Within DFT-PBEsol, tetragonal VCrPt₂ in P4/mmm, No. 123 is found to have a D_calc of 14.92 g/cm³ and a total density of states (TDOS) at EF of 0.67 per eV per atom.
As measured, PuH3 (P63/mmc) has a density of 9.61 g/cm³ (PuH3 type, hexagonal, X-ray). Within DFT-r2SCAN, hexagonal PuH₃ in P6₃/mmc, No. 194 is found to have a D_calc of 9.90 g/cm³, a signed distance to the hull of all other phases (positive above) of -44 meV per atom and an energy of cohesion of 3.15 eV/atom.